Computed values

[PET-OMat-S (machine-learned potential)] PtPdGe2 (Pmc21, no. 26): formation energy from the elements = -0.46 eV atom⁻¹
[r2SCAN+D4] LiO4I (I41/a, no. 88), two-dimensional structure, number of layers: 1: electron effective mass m* = 1.08 m₀
[DFT-PBE] ordered Cd0.4Zn0.6S (Cm, no. 8), neutral Zn vacancy (site 1 of 3), 30-atom host supercell, chemical potentials taken from the elemental phases: defect formation energy = 4.06 eV
[MACE-MPA-0 (machine-learned potential)] Ga3As2Sb (Imm2, no. 44): average volume per atom = 25.6 A^3/atom
[r2SCAN+D3(BJ)] Sn3ZnO4 (Pmm2): average volume per atom = 17.0 A^3/atom
[PBE+D3(BJ)] yuanjiangite (AuSn), (10-10)-oriented surface, t_film = 7.5 Å (remark: doubtful: it includes the strain energy of another functional's geometry): E_surf = 0.97 J m⁻²
[DFT (LDA)] marcasite-type OsP2 (Pnnm), (010) surface, 8.8 Å film: valence band maximum below the vacuum level = 5.39 eV
[DFT (LDA)] ordered Sc2Se0.5Te2.5, two-dimensional structure: EA = 5.19 eV
[DFT-r2SCAN] Pd4AgCuIn2 (Pm, no. 6): average volume per atom = 16.0 A^3/atom
[DFT-r2SCAN] c-boron phosphide, (1 1 0)-oriented surface, t_film = 14.4 Å: EA = 5.09 eV
[revTPSS] RbNaS3 (Cmc21, no. 36): electron effective mass m* = 0.61 m₀
[DFT-r2SCAN] PbZnSSe (P3m1, no. 156), In replacing Pb (4-fold site), 1 of 8 replaced (remark: doubtful): cell spin magnetic moment = 0.222 μ_B, largest local spin magnetic moment μ_spin = 0.023 μ_B
[PW91] cesium manganese iodide (P63/mmc, no. 194), Sr replacing Cs, 1 of 6 replaced: computed widest band gap in the vicinity of the Fermi level = 1.760 eV, computed electronic gap between occupied and empty levels = 0.000 eV
[DFT-PBE] HfNbO4 (P-4m2, no. 115), Bi replacing Nb, 1 of 4 replaced (remark: doubtful): density of states within about 0.4 eV of the Fermi energy = 0.291 states/eV per atom
[revTPSS] HfZrTi2NbN5 (Imm2, no. 44): density of states within about 0.4 eV of the Fermi energy = 0.407 states/eV per atom
[HSEsol] B2 potassium iodide, (1 1 0)-oriented surface, t_film = 9.2 Å: computed min. direct gap = 3.886 eV; vs observed: bulk KI (rocksalt, Fm-3m): band gap = 6.0 eV